When tantalum cluster containing 4 atoms on alpha-cristobalite SiO₂(101), single silanol density 4.9 per nm² (before reaction with the surface) is calculated with PBEsol (remark: the same calculation in r2SCAN+rVV10 missed its lab check; may include a change of the surface itself; rests on an intact structure that is metastable against reacting with the surface), the energy of the heaped or upright form less the flat-lying form is -1.24 eV.
When CCHCHC(C)CHC on Ru(0001) is calculated with RPBE//rev-vdW-DF2 (remark: the same calculation in rev-vdW-DF2 missed its lab check), the formation energy (against CH4(g) and H2(g)) is 9.08 eV.
When O in fcc Rh (at the Σ7 (321)[1̄11] STGB) (interstitial solute, 3.7×10¹⁴ atoms/cm²) is calculated with r2SCAN (remark: the solute changed the boundary's structure), the shortest O-Rh distance is 1.95 Å, the Bader charge of the O solute is -0.86 e and the expansion normal to the boundary, relative to the clean one is 0.27 Å.
We ran detailed balance with unit sticking on RPBE//rev-vdW-DF2 on HCN adsorbed on the Al/Ni-terminated NiAl(110) surface (remark: the same calculation in rev-vdW-DF2 missed its lab check on binding energies) and found that its log10 of the desorption rate constant in s⁻¹ (200 °C) is 12.9, its log10 of the desorption rate constant in s⁻¹ (300 °C) is 13.5 and its log10 of the desorption rate constant in s⁻¹ (400 °C) is 14.0.
When an O vacancy holding one H in amorphous InGaZnO4 of low density (5.53 g/cm³) (charge +1, with H bonded to Zn at 1.76 Å, In at 1.82 Å, and 2.58 Å from the nearest O) is calculated with r2SCAN (remark: a learned potential made the glass; this method's wavenumbers just missed their lab check), the highest harmonic wavenumber of H is 1643 cm-1 and the Bader charge of H is -0.42 e.
We ran PBEsol on the {100}-microfaceted close-packed step (A step) on the (111) surface of nickel disilicide (fluorite structure, unreconstructed, terrace ending in a whole Si-Ni-Si layer, one layer high, from the vicinal (112) surface with terraces 8.8 Å wide, third lowest-energy edge termination in PBEsol at midway chemical potentials, whose least coordinated atom is Ni with 4 neighbours, with 1 fewer Si atom per period than the crystal and its terraces would have, mean over the Si atoms with 6 neighbours within 2.80 Å) and found that its outward displacement from the bulk site (normal to the vicinal surface) is -0.10 Å and its mean change in its bond lengths from the bulk is -1.9 %.
When tetragonal ZrO₂ (P42/nmc) whose cation sites are 6.25% Y and 3.12% Ti and whose O sites are 1.56% vacant for charge compensation (0 GPa, Zr₂₉Y₂TiO₆₃ quasirandom supercell, single configuration) is calculated with PBEsol (remark: not checked against measurements), the shortest edge of the pseudocubic cell is 5.086 Å, the middle edge of the pseudocubic cell is 5.086 Å and the longest edge of the pseudocubic cell is 5.150 Å.
When a Ga atom (bonded to 5 O; 3.09 Å from the defect) at an O vacancy holding one H (charge -1; as H on metal; the missing O was bonded to 3 Ga; nearest metals Ga at 1.6 Å, Ga at 1.6 Å, Ga at 2.1 Å, Ga at 3.3 Å and Ga at 3.4 Å) in amorphous Ga2O3 is calculated with r2SCAN (remark: not checked against measurements; a learned potential made the glass; metals trap two of the electrons, and in HSE06 such forms are almost never as stable as charge +1; without the cell's charged background, about 0.2 eV higher per unit of positive charge; with the core hole its sign may differ), the initial-state Ga 1s binding-energy shift (relative to its element's mean in the defect-free film) is -0.02 eV and the initial-state Ga 1s binding-energy shift (relative to the same atom without the defect) is -0.07 eV.